DFT results

formula	system	functional	remark	force on the incident particle [eV/Å]	distance from the impinging particle to its closest fluorine neighbor [Å]	projectile depth below the topmost host atom (negative if above) [Å]	projectile kinetic energy [eV]
monoclinic HfO<sub>2</sub>(-111) after fluorination to a coverage of 18.3 F/nm²	one impact of a neutral 50 eV Ar atom, θ<sub>in</sub> = 0°, aimed 0.1 Å from the topmost atom, here F, along a line 0.08 Å from F 1.8 Å above the top and 0.69 Å from Hf in the top level, surface at 0 K, at peak projectile force	r2SCAN molecular dynamics	one trajectory, not a mean	54.3	1.30	-2.69	15.92